Simulation summary

compound; space group; system; functional; mean distance to the nearest neighbour [Å]; distance between the film's outermost nuclei [Å]; shortest distance between two atoms [Å]
Sr₂SnS₃; #15; (001) surface plane, 11.9 Å film; HSE06 hybrid DFT; 2.728; 10.50; 2.566
AuInSb; F-43m; (110) surface, 9.4 Å film; r2SCAN meta-GGA; 2.819; 7.773; 2.740